Relaxed structures from a DFT study of N on O's site near the interface of amorphous HfO2 on amorphous InGaZn4O7

They can include metastable forms and reference structures, such as a clean host or a free molecule. Learned potentials proposed many of the starting structures, and made any amorphous part.

A periodic cell (Ga11Hf40In11NO156Zn44, charge +1), relaxed in r2SCAN:
263
Lattice="11 0 0 0 11 0 0 0 26.5684" pbc="T T T"
O 4.342 8.563 0.155
O 10.958 7.052 0.539
O 2.925 6.417 0.642
In 1.5 2.404 0.874
O 6.739 8.888 0.91
O 9.698 9.419 0.879
Zn 7.304 7.027 1.045
Zn 0.155 10.7 1.042
O 6.146 5.49 1.323
Zn 5.876 1.687 1.404
Zn 2.774 8.289 1.403
O 1.292 4.382 1.469
In 7.96 10.422 1.562
O 5.093 10.887 1.57
O 1.779 9.85 1.69
Zn 4.39 5.969 1.935
O 10.883 1.465 2.024
Zn 10.231 7.884 2.161
Zn 3.284 10.922 2.291
O 7.77 1.308 2.355
O 2.609 1.739 2.531
Zn 5.467 9.054 2.46
O 5.413 3.147 2.563
O 8.881 3.957 2.557
Ga 9.304 2.2 2.726
Zn 6.912 4.282 2.658
O 8.465 7.096 2.711
O 4.147 7.745 2.883
Zn 1.494 5.062 3.22
O 3.47 5.314 3.569
O 0.136 6.422 3.621
O 6.974 9.832 3.578
In 3.752 3.114 3.719
Zn 0.977 1.697 3.793
In 9.156 5.502 3.934
O 10.189 9.04 3.927
Zn 8.099 8.42 4.175
O 3.936 10.531 4.191
Zn 5.792 0.128 4.439
O 1.732 3.401 4.441
O 9.962 1.714 4.464
O 7.185 4.888 4.577
Ga 3.584 6.943 4.572
Ga 0.328 7.827 4.844
O 2.13 8.235 4.783
Zn 10.139 10.775 4.769
O 5.111 2.011 4.995
O 1.203 0.167 5.293
Ga 2.679 9.929 5.319
Zn 6.426 3.353 5.422
O 10.084 4.691 5.694
O 4.953 7.396 5.727
O 8.135 7.327 5.772
Zn 1.1 4.449 5.947
Zn 9.597 2.821 6.049
Zn 6.465 6.167 6.005
O 2.447 5.86 6.153
O 8.996 10.578 6.299
O 6.042 10.872 6.511
N 10.687 7.74 6.618
Zn 4.626 1.351 6.708
O 7.786 2.455 6.768
O 5.414 4.505 6.751
Zn 5.321 8.992 6.801
Ga 1.173 1.087 6.923
Ga 7.71 0.592 7.045
O 0.377 2.725 7.018
Zn 8.985 8.798 6.979
O 3.251 9.432 7.063
In 9.462 6.071 7.186
Zn 3.737 5.079 7.426
Zn 2.522 7.489 7.36
O 2.922 1.144 7.535
O 0.708 8 7.612
O 7.597 5.544 7.94
O 6.31 8.385 8.348
O 0.761 10.865 8.285
O 5.25 2.177 8.398
In 6.614 3.74 8.402
O 3.67 6.728 8.749
Ga 2.737 10.446 8.706
Zn 0.613 3.691 8.803
O 2.558 4.114 8.814
O 10.483 5.24 8.791
O 7.831 0.351 8.911
O 9.072 8.424 8.904
Zn 5.879 0.594 9.192
Zn 3.373 2.387 9.208
In 0.078 8.832 9.443
In 6.69 6.584 9.527
O 4.476 10.349 9.456
Zn 4.4 8.368 9.581
O 5.401 4.955 9.931
O 2.267 8.94 9.877
In 7.473 9.407 9.897
Ga 0.583 0.753 9.971
O 10.864 2.386 10.012
O 2.408 0.781 10.201
O 7.449 3.338 10.417
In 3.346 5.387 10.4
Ga 10.139 5.961 10.419
Zn 8.02 1.52 10.644
O 10.777 10.396 10.818
O 8.327 6.295 10.912
O 0.275 7.284 10.861
O 5.905 8.041 10.851
O 4.08 2.56 11.048
O 6.391 0.48 11.129
In 4.174 0.4 11.437
Zn 5.694 3.563 11.379
Zn 2.008 7.932 11.591
O 10.361 4.669 11.746
Zn 8.357 4.483 11.756
Zn 10.728 2.779 11.921
O 8.128 9.377 11.865
O 3.7 6.877 12.008
O 2.21 4.669 12.061
Zn 9.547 10.626 12.225
O 9.097 1.602 12.282
Zn 2.695 2.717 12.467
Zn 8.198 7.546 12.56
Ga 5.088 7.971 12.619
O 4.757 9.799 12.641
Zn 6.649 10.613 12.899
Zn 0.585 5.65 13.003
O 0.96 2.001 13.182
O 5.196 4.126 13.16
O 3.8 1.129 13.391
O 1.415 7.511 13.41
Zn 3.527 5.236 13.493
O 6.482 7.078 13.473
O 8.201 4.151 13.639
O 6.603 1.62 13.824
O 9.505 6.793 13.805
Ga 8.299 2.302 13.886
O 10.218 10.093 13.934
Zn 0.794 0.279 14.135
Zn 6.464 5.134 14.135
Zn 10.737 8.23 14.216
O 3.036 3.34 14.453
O 7.164 9.637 14.472
Zn 4.067 10.41 14.539
O 0.028 4.537 14.646
Hf 4.906 2.33 14.672
O 4.505 8.343 14.701
O 2.106 10.021 14.893
O 9.33 1.554 15.202
Hf 1.242 3.022 15.155
Hf 2.508 7.907 15.203
Hf 9.298 5.412 15.344
O 3.062 5.956 15.266
Hf 8.791 10.332 15.501
Hf 6.522 7.937 15.557
O 7.296 6.006 15.688
O 0.961 1.228 15.929
O 5.254 3.938 15.939
O 4.792 0.783 16.01
O 0.613 7.747 15.966
O 8.532 8.383 16.201
O 8.287 3.861 16.25
O 10.439 9.994 16.608
O 7.614 0.478 16.668
O 1.971 3.621 16.942
Hf 3.541 4.955 16.999
O 5.24 6.563 16.977
O 2.896 8.843 17.041
Hf 1.437 10.432 16.999
O 5.887 9.12 17.075
Hf 8.818 2.15 17.211
O 9.798 6.047 17.172
Hf 6.653 4.724 17.399
Hf 10.261 8.024 17.485
Hf 5.832 0.12 17.688
O 10.273 3.541 18.089
O 2.07 0.81 18.242
Hf 4.404 7.989 18.163
O 10.137 1.014 18.332
O 7.256 2.852 18.293
O 4.871 4.281 18.445
O 2.967 6.31 18.38
Hf 0.94 2.395 18.557
O 0.619 9.288 18.586
O 7.647 5.877 18.759
O 4.594 9.961 18.919
O 8.886 8.669 18.959
O 7.366 0.222 19.114
O 5.091 1.542 19.224
Hf 9.547 5.17 19.208
O 0.208 6.78 19.278
O 2.211 3.805 19.451
Hf 9.254 10.65 19.605
O 5.579 7.482 19.803
Hf 4.15 3.28 20.059
Hf 1.768 5.687 20.15
Hf 7.133 2.005 20.322
Hf 7.633 7.718 20.262
O 8.591 3.65 20.374
Hf 1.065 8.839 20.448
O 0.532 2.019 20.526
Hf 4.315 0.009 20.567
O 2.357 10.371 20.635
O 2.662 7.588 20.73
O 10.857 4.7 20.792
O 8.894 1.142 20.883
O 8.906 6.418 20.957
O 10.794 10.352 21.032
O 5.851 3.44 21.119
O 3.307 1.722 21.171
O 3.588 5.074 21.222
O 8.271 9.527 21.302
O 6.094 0.555 21.485
Hf 9.925 2.762 21.591
Hf 4.656 7.324 21.658
Hf 1.54 0.81 21.845
O 4.68 9.428 21.847
O 10.908 7.938 22.055
O 6.667 7.955 22.148
O 1.365 5.878 22.332
Hf 10.139 5.897 22.502
O 7.817 2.528 22.703
O 5.719 5.867 22.684
Hf 6.534 10.015 22.699
O 1.676 3.166 22.937
Hf 9.853 9.839 22.857
O 10.793 1.129 22.978
Hf 6.488 4.041 22.999
O 1.511 9.681 22.974
Hf 2.897 4.608 23.13
O 10.253 3.92 23.244
O 3.558 7.293 23.373
Hf 1.522 7.665 23.433
O 8.225 5.443 23.455
O 4.572 3.443 23.647
O 8.234 10.838 23.587
O 2.388 0.929 23.756
O 8.821 8.201 23.762
Hf 7.063 7.051 24.078
O 5.666 0.561 24.262
Hf 0.452 2.454 24.518
O 10.948 6.683 24.47
O 6.006 8.859 24.51
Hf 7.706 1.464 24.666
O 2.441 5.627 24.842
O 10.714 9.657 24.761
Hf 4.016 1.833 24.857
Zn 9.063 4.12 24.927
Hf 1.784 10.393 24.947
O 7.121 3.531 25.003
O 9.483 2.048 25.156
O 5.574 6.083 25.282
O 2.107 8.389 25.267
Hf 3.882 7.121 25.456
O 2.32 2.877 25.578
Hf 9.839 8.037 25.627
O 10.901 4.084 25.754
O 3.594 10.974 25.789
O 8.177 6.944 25.889
O 0.794 0.817 26.055
Hf 5.486 10.139 26.065
Zn 5.838 4.343 26.276
O 7.192 0.369 26.358
O 5.022 2.556 26.41
Hf 1.077 5.559 26.4

A periodic cell (Ga11Hf40In11NO156Zn44, charge +2, net moment 1 μB), relaxed in r2SCAN:
263
Lattice="11 0 0 0 11 0 0 0 26.5684" pbc="T T T"
O 4.351 8.556 0.153
O 10.966 7.039 0.524
O 2.929 6.413 0.65
In 1.501 2.39 0.873
O 6.752 8.889 0.918
O 9.71 9.409 0.896
Zn 7.294 7.025 1.038
Zn 0.171 10.686 1.071
O 6.162 5.476 1.328
Zn 5.881 1.688 1.401
Zn 2.793 8.286 1.402
O 1.307 4.366 1.459
In 7.973 10.43 1.554
O 5.109 10.885 1.566
O 1.79 9.834 1.73
Zn 4.402 5.953 1.924
O 10.883 1.455 2.063
Zn 10.207 7.851 2.122
Zn 3.3 10.93 2.266
O 7.77 1.304 2.372
O 2.612 1.739 2.535
Zn 5.489 9.07 2.47
O 5.421 3.141 2.572
O 8.892 3.943 2.623
Zn 6.925 4.269 2.663
O 8.466 7.089 2.721
Ga 9.302 2.18 2.773
O 4.196 7.734 2.878
Zn 1.511 5.044 3.202
O 3.479 5.316 3.576
O 0.143 6.404 3.579
O 6.992 9.836 3.599
In 3.754 3.111 3.718
Zn 0.974 1.694 3.796
In 9.144 5.513 3.972
O 10.202 9.05 3.953
Zn 8.145 8.437 4.156
O 3.969 10.547 4.167
Zn 5.817 0.143 4.452
O 9.938 1.695 4.528
O 1.724 3.406 4.451
Ga 3.627 6.955 4.546
O 7.165 4.89 4.593
Ga 0.397 7.836 4.716
O 2.18 8.261 4.745
Zn 10.111 10.759 4.868
O 5.113 2.018 5.002
O 1.209 0.187 5.287
Ga 2.693 9.97 5.274
Zn 6.432 3.345 5.429
O 8.17 7.276 5.743
O 10.075 4.772 5.757
O 4.934 7.404 5.783
Zn 1.096 4.491 5.941
Zn 6.426 6.139 6.001
Zn 9.608 2.883 6.065
O 2.443 5.892 6.17
O 8.922 10.44 6.349
O 6.046 10.913 6.535
N 10.893 7.566 6.552
Zn 4.651 1.397 6.731
O 7.806 2.465 6.794
O 5.393 4.465 6.774
Ga 1.195 1.145 6.897
Zn 5.257 9.043 6.867
O 0.392 2.777 7.023
O 3.259 9.487 7.027
Ga 7.733 0.61 7.059
Zn 8.289 8.757 7.061
In 9.408 6.154 7.261
Zn 2.666 7.548 7.308
Zn 3.722 5.08 7.427
O 0.749 8.087 7.425
O 2.932 1.187 7.539
O 7.539 5.564 7.936
O 6.603 8.468 8.142
O 0.756 10.908 8.236
In 6.601 3.734 8.43
O 5.267 2.143 8.457
O 3.753 6.766 8.722
Ga 2.74 10.488 8.684
Zn 0.611 3.759 8.802
O 2.564 4.154 8.845
O 10.526 5.342 8.8
O 9.133 8.288 8.808
O 7.856 0.333 8.932
Zn 5.889 0.511 9.192
Zn 3.376 2.414 9.215
In 0.049 8.898 9.342
In 6.626 6.621 9.495
O 4.46 10.29 9.456
O 2.162 8.983 9.774
Ga 0.573 0.798 9.927
Zn 4.183 8.351 9.872
In 7.594 9.386 9.907
O 10.889 2.444 10.004
O 5.406 4.964 9.974
O 2.4 0.784 10.194
O 7.457 3.348 10.42
In 3.37 5.412 10.416
Ga 10.12 6.035 10.433
Zn 8.025 1.526 10.645
O 10.638 10.47 10.684
O 5.992 8.136 10.758
O 8.299 6.308 10.892
O 0.16 7.433 10.863
O 6.372 0.55 11.141
O 4.046 2.599 11.061
In 4.187 0.438 11.432
Zn 5.701 3.539 11.395
O 3.683 7.223 11.626
Zn 1.866 7.981 11.586
Zn 8.378 4.505 11.736
O 10.406 4.718 11.729
Zn 10.711 2.805 11.914
O 8.166 9.405 11.879
O 2.318 4.77 12.147
Zn 9.592 10.654 12.239
O 9.101 1.619 12.283
Zn 2.679 2.716 12.476
Zn 8.203 7.557 12.548
Ga 5.081 8.012 12.618
O 4.797 9.835 12.626
Zn 6.672 10.643 12.894
Zn 0.613 5.633 13.038
O 0.952 2.003 13.159
O 5.207 4.103 13.186
O 3.805 1.129 13.389
O 6.468 7.066 13.405
O 1.424 7.477 13.415
O 8.216 4.154 13.612
Zn 3.54 5.065 13.688
O 9.49 6.794 13.805
O 6.618 1.615 13.851
Ga 8.31 2.31 13.896
O 10.243 10.084 13.933
Zn 0.826 0.264 14.116
Zn 6.491 5.142 14.092
Zn 10.734 8.212 14.228
O 3.01 3.273 14.481
O 7.177 9.622 14.454
Zn 4.062 10.398 14.517
O 0.017 4.521 14.64
O 4.5 8.292 14.623
Hf 4.914 2.296 14.705
O 2.118 9.99 14.87
O 9.349 1.559 15.204
Hf 1.203 2.987 15.175
Hf 2.508 7.885 15.21
Hf 9.289 5.404 15.338
O 3.044 5.929 15.33
Hf 6.532 7.937 15.539
Hf 8.802 10.322 15.503
O 7.28 6.001 15.657
O 0.967 1.18 15.906
O 4.784 0.741 16.008
O 5.207 3.906 15.968
O 0.615 7.738 15.966
O 8.265 3.851 16.229
O 8.528 8.374 16.195
O 10.438 9.975 16.621
O 7.615 0.465 16.657
O 1.938 3.595 16.943
O 5.239 6.54 16.985
O 2.919 8.83 17.019
O 5.88 9.104 17.05
Hf 1.442 10.406 16.997
Hf 3.508 4.926 17.081
Hf 8.808 2.146 17.212
O 9.787 6.035 17.158
Hf 6.636 4.723 17.389
Hf 10.266 8.002 17.498
Hf 5.832 0.104 17.692
O 10.263 3.529 18.076
O 2.05 0.796 18.236
Hf 4.417 7.972 18.163
O 10.128 1.006 18.333
O 7.246 2.846 18.286
O 2.965 6.327 18.417
O 4.876 4.281 18.474
Hf 0.922 2.378 18.574
O 0.653 9.247 18.578
O 7.645 5.864 18.747
O 4.603 9.944 18.919
O 8.892 8.657 18.959
O 7.361 0.213 19.108
O 5.086 1.531 19.222
Hf 9.54 5.157 19.207
O 0.192 6.743 19.261
O 2.22 3.812 19.427
Hf 9.245 10.642 19.609
O 5.578 7.469 19.808
Hf 4.147 3.27 20.081
Hf 1.747 5.674 20.178
Hf 7.13 2 20.317
Hf 7.634 7.707 20.266
O 8.588 3.635 20.37
O 0.528 2.015 20.534
Hf 1.071 8.846 20.459
Hf 4.318 0 20.569
O 2.36 10.373 20.644
O 10.851 4.687 20.797
O 2.636 7.571 20.787
O 8.886 1.132 20.884
O 8.898 6.401 20.958
O 10.789 10.347 21.025
O 5.854 3.428 21.127
O 3.309 1.715 21.176
O 3.577 5.048 21.241
O 8.268 9.518 21.298
O 6.094 0.549 21.487
Hf 9.913 2.753 21.601
Hf 4.658 7.31 21.666
O 4.684 9.416 21.843
Hf 1.54 0.813 21.86
O 10.914 7.919 22.042
O 6.669 7.943 22.151
O 1.358 5.845 22.349
Hf 10.13 5.893 22.513
O 7.827 2.523 22.709
O 5.722 5.856 22.69
Hf 6.539 10.003 22.696
O 1.663 3.123 22.926
Hf 9.863 9.83 22.858
O 10.787 1.113 22.986
Hf 6.486 4.03 23.006
O 1.48 9.675 22.973
Hf 2.882 4.568 23.141
O 10.252 3.91 23.253
O 3.572 7.296 23.384
Hf 1.537 7.651 23.415
O 8.225 5.43 23.465
O 4.569 3.425 23.65
O 8.236 10.823 23.587
O 8.838 8.178 23.749
O 2.401 0.902 23.761
Hf 7.066 7.043 24.081
O 5.666 0.554 24.272
Hf 0.436 2.445 24.526
O 10.96 6.678 24.462
O 6.02 8.855 24.512
Hf 7.71 1.452 24.662
O 2.453 5.614 24.843
O 10.703 9.665 24.774
Hf 4.016 1.816 24.866
Zn 9.055 4.112 24.935
O 7.116 3.515 25.008
Hf 1.778 10.381 24.951
O 9.482 2.036 25.17
O 5.581 6.078 25.291
O 2.105 8.38 25.259
Hf 3.887 7.112 25.457
O 2.308 2.871 25.565
Hf 9.849 8.026 25.614
O 10.893 4.08 25.759
O 3.591 10.963 25.805
O 8.181 6.948 25.892
O 0.797 0.803 26.079
Hf 5.491 10.134 26.064
Zn 5.836 4.333 26.277
O 7.194 0.371 26.362
O 5.006 2.556 26.422
Hf 1.084 5.545 26.391

A periodic cell (Ga11Hf40In11NO156Zn44, charge +3, net moment 2 μB), relaxed in r2SCAN:
263
Lattice="11 0 0 0 11 0 0 0 26.5684" pbc="T T T"
O 4.351 8.557 0.159
O 10.956 7.036 0.524
O 2.926 6.423 0.669
In 1.442 2.396 0.891
O 6.732 8.893 0.94
O 9.701 9.401 0.891
Zn 7.298 7.041 1.059
Zn 0.15 10.686 1.069
O 6.159 5.495 1.334
Zn 5.903 1.686 1.422
Zn 2.8 8.289 1.433
O 1.284 4.375 1.477
O 5.1 10.906 1.544
In 7.975 10.415 1.578
O 1.802 9.858 1.656
Zn 4.398 5.957 1.949
O 10.847 1.448 2.062
Zn 10.201 7.846 2.129
Zn 3.291 10.953 2.257
O 7.746 1.31 2.357
O 2.581 1.746 2.54
O 5.359 3.172 2.502
Zn 5.472 9.086 2.494
O 8.861 3.949 2.628
Zn 6.891 4.269 2.681
O 8.456 7.1 2.729
Ga 9.276 2.189 2.784
O 4.185 7.739 2.892
Zn 1.495 5.056 3.219
O 3.468 5.319 3.585
O 0.125 6.416 3.577
O 6.987 9.849 3.601
In 3.732 3.116 3.719
Zn 0.953 1.704 3.807
O 10.193 9.063 3.946
In 9.123 5.521 3.982
O 3.962 10.552 4.149
Zn 8.14 8.449 4.17
Zn 5.807 0.147 4.467
O 9.922 1.704 4.529
O 1.707 3.417 4.457
O 7.138 4.898 4.588
Ga 3.605 6.956 4.57
Ga 0.383 7.847 4.718
O 2.164 8.278 4.725
Zn 10.108 10.765 4.878
O 5.114 2.038 4.98
O 1.201 0.199 5.283
Ga 2.687 9.979 5.266
Zn 6.433 3.355 5.458
O 8.162 7.277 5.742
O 10.064 4.784 5.76
O 4.927 7.417 5.783
Zn 1.087 4.506 5.95
Zn 6.414 6.151 6.01
Zn 9.604 2.894 6.073
O 2.437 5.915 6.164
O 8.904 10.441 6.34
O 6.033 10.929 6.531
N 10.881 7.577 6.55
Zn 4.646 1.425 6.721
O 7.801 2.474 6.793
O 5.384 4.475 6.782
Ga 1.193 1.16 6.894
Zn 5.244 9.052 6.875
O 0.387 2.791 7.023
O 3.249 9.497 7.018
Ga 7.726 0.618 7.056
Zn 8.276 8.76 7.065
In 9.402 6.164 7.271
Zn 2.649 7.564 7.328
Zn 3.714 5.096 7.429
O 0.735 8.106 7.42
O 2.931 1.2 7.529
O 7.531 5.573 7.938
O 6.593 8.479 8.144
O 0.753 10.921 8.228
In 6.592 3.747 8.444
O 5.262 2.155 8.453
O 3.746 6.772 8.722
Ga 2.733 10.498 8.677
Zn 0.608 3.772 8.806
O 2.56 4.164 8.843
O 10.528 5.358 8.806
O 9.122 8.29 8.809
O 7.849 0.342 8.925
Zn 5.88 0.52 9.182
Zn 3.372 2.422 9.214
In 0.037 8.906 9.34
O 4.454 10.295 9.448
In 6.628 6.63 9.502
O 2.154 8.986 9.76
Ga 0.57 0.81 9.918
Zn 4.178 8.358 9.868
In 7.583 9.399 9.907
O 10.89 2.456 10.006
O 5.404 4.975 9.981
O 2.397 0.791 10.188
O 7.454 3.355 10.429
In 3.367 5.416 10.417
Ga 10.118 6.046 10.441
Zn 8.02 1.532 10.639
O 10.631 10.483 10.671
O 5.984 8.144 10.761
O 8.296 6.311 10.899
O 0.146 7.452 10.872
O 6.37 0.546 11.131
O 4.045 2.604 11.061
In 4.183 0.443 11.426
Zn 5.698 3.545 11.4
O 3.674 7.227 11.623
Zn 1.861 7.988 11.578
Zn 8.382 4.509 11.743
O 10.41 4.728 11.736
Zn 10.717 2.813 11.915
O 8.161 9.408 11.877
O 2.323 4.771 12.155
Zn 9.587 10.662 12.223
O 9.103 1.628 12.274
Zn 2.682 2.721 12.481
Zn 8.197 7.561 12.547
Ga 5.074 8.016 12.61
O 4.785 9.839 12.627
Zn 6.666 10.642 12.883
Zn 0.624 5.634 13.039
O 0.952 2.021 13.175
O 5.213 4.1 13.196
O 3.803 1.139 13.387
O 6.457 7.066 13.405
O 1.424 7.484 13.413
O 8.226 4.16 13.624
Zn 3.549 5.071 13.688
O 6.622 1.609 13.846
O 9.475 6.805 13.818
Ga 8.31 2.313 13.882
O 10.241 10.095 13.915
Zn 0.815 0.279 14.124
Zn 6.502 5.143 14.093
Zn 10.732 8.222 14.204
O 7.167 9.616 14.444
O 3.022 3.282 14.502
Zn 4.054 10.401 14.511
O 4.489 8.295 14.628
Hf 4.921 2.294 14.701
O 0.025 4.539 14.655
O 2.111 10.002 14.883
O 9.343 1.562 15.197
Hf 1.21 3.002 15.181
Hf 2.497 7.888 15.208
Hf 9.299 5.418 15.349
O 3.044 5.934 15.33
Hf 6.524 7.935 15.523
Hf 8.79 10.335 15.476
O 7.284 6.005 15.665
O 0.955 1.2 15.923
O 4.784 0.736 16.004
O 5.224 3.901 15.976
O 0.599 7.741 15.956
O 8.279 3.865 16.25
O 8.519 8.386 16.195
O 7.61 0.47 16.646
O 10.426 9.993 16.584
O 1.939 3.599 16.963
O 5.239 6.522 16.992
O 2.895 8.817 17.037
O 5.868 9.095 17.036
Hf 1.432 10.417 16.99
Hf 3.524 4.915 17.065
Hf 8.815 2.142 17.2
O 9.796 6.044 17.187
Hf 6.64 4.721 17.392
Hf 10.235 8.029 17.463
Hf 5.832 0.088 17.675
O 10.266 3.529 18.092
O 2.06 0.793 18.239
Hf 4.41 7.961 18.154
O 10.129 1.006 18.338
O 7.248 2.831 18.281
O 2.968 6.301 18.416
O 4.878 4.26 18.482
Hf 0.931 2.371 18.57
O 0.582 9.294 18.561
O 7.65 5.86 18.776
O 4.614 9.925 18.914
O 8.883 8.642 18.966
O 7.375 0.192 19.092
O 5.087 1.512 19.222
Hf 9.548 5.145 19.217
O 0.234 6.795 19.324
O 2.226 3.779 19.458
Hf 9.259 10.626 19.6
O 5.582 7.459 19.8
Hf 4.146 3.239 20.076
Hf 1.777 5.661 20.171
Hf 7.133 1.974 20.276
Hf 7.638 7.671 20.258
O 8.586 3.617 20.377
Hf 1.043 8.776 20.403
O 0.54 1.989 20.543
O 2.356 10.31 20.608
Hf 4.313 10.967 20.561
O 10.866 4.674 20.79
O 2.652 7.568 20.775
O 8.88 1.111 20.889
O 8.901 6.376 20.995
O 10.806 10.319 21.027
O 5.861 3.387 21.128
O 3.299 1.667 21.185
O 3.618 5.072 21.216
O 8.279 9.499 21.305
O 6.103 0.521 21.469
Hf 9.924 2.726 21.593
Hf 4.665 7.297 21.646
Hf 1.533 0.732 21.828
O 4.677 9.397 21.859
O 6.671 7.928 22.143
O 10.921 7.923 22.052
O 1.371 5.857 22.343
Hf 10.171 5.877 22.515
O 5.763 5.835 22.675
Hf 6.548 9.982 22.675
O 7.86 2.509 22.757
Hf 9.864 9.787 22.842
O 10.805 1.124 22.982
O 1.748 3.211 23.007
Hf 6.491 4.001 22.977
O 1.52 9.691 22.988
Hf 2.963 4.659 23.149
O 10.297 3.894 23.234
O 3.57 7.195 23.372
Hf 1.548 7.666 23.408
O 8.242 5.362 23.54
O 8.249 10.784 23.6
O 4.602 3.428 23.652
O 8.851 8.128 23.73
O 2.361 0.933 23.769
Hf 7.07 7.032 24.078
O 5.688 0.557 24.259
Hf 0.524 2.44 24.5
O 10.985 6.669 24.464
O 6.024 8.836 24.508
Hf 7.708 1.391 24.665
Hf 4.004 1.804 24.814
O 10.714 9.633 24.759
Zn 9.085 4.042 24.882
O 2.48 5.585 24.894
O 7.112 3.467 25.042
Hf 1.778 10.379 24.968
O 9.484 2.085 25.153
O 2.139 8.377 25.241
O 5.582 6.063 25.28
Hf 3.885 7.106 25.475
O 2.389 2.816 25.644
Hf 9.849 8.01 25.616
O 10.951 4.045 25.744
O 3.612 10.969 25.77
O 8.162 6.969 25.898
O 0.769 0.807 26.061
Hf 5.501 10.116 26.069
Zn 5.868 4.379 26.291
O 7.226 0.325 26.355
O 5.148 2.565 26.362
Hf 1.09 5.546 26.409
